The etch step *GaCl + Cl2(g) → *GaCl-Cl + Cl (on 1 As), where Cl is shared with Ga (Cl2 splitting its Cl-Cl bond; once the site has reacted with 1 Cl2) on bare (110)-oriented GaAs substrate (simulation cell of 1.35 nm²) was studied in r²SCAN+rVV10 (remark: the molecule first splits at other atoms; the saddle covers only a later part of the step; so low a frequency is only rough), where its lower bound on the imaginary frequency of the transition state equals 84 cm⁻¹.

Within r²SCAN+rVV10, the etch step (*Ge)2GeF2 → the surface without it + GeF2(g) (GeF2 leaving; once the site has reacted with 1 HF) on Ge(111) with a single hydrogen atom chemisorbed on each first-layer germanium atom (simulation cell of 1.25 nm²) (remark: the saddle covers only part of the step; the saddle may be that of another motion; so low a frequency is only rough) is found to have a lower bound on the imaginary frequency of the transition state of 36 cm⁻¹.

Within r²SCAN+rVV10, the etch step *AlCl2 + HCl(g) → *AlCl2-Cl + H (on 1 O) (HCl splitting its H-Cl bond; once the site has reacted with 2 HCl) on bare amorphous Al2O3 (at a site with one Al that starts bonded to O at 1.84, O at 1.87, O at 1.90, Cl at 2.12 and Cl at 2.39 Å, 1.11 nm² cell) (remark: one patch of a glass that a learned potential made; so low a frequency is only rough) is found to have a lower bound on the imaginary frequency of the transition state of 61 cm⁻¹.